Q: What does DFT-r2SCAN give for MgZr$_{2}$O$_{5}$ (Cmcm, No. 63)?
A: The atomic volume is 13.5 Å^3/atom.

Task: estimate the DFT-HSE06 result for Y2Ti3O7S2 (Amm2).
Answer: atomic volume 14.0 Å^3/atom

Task: estimate the DFT-r2SCAN result for Li$_{2}$Al$_{2}$W$_{3}$TeO$_{16}$ (P2, No. 3).
Answer: atomic volume 10.2 Å^3/atom

Q: What does DFT-r2SCAN give for Zr$_{8}$Pb$_{3}$C$_{7}$ (P$\bar{6}$m2, No. 187)?
A: The atomic volume is 16.3 Å^3/atom.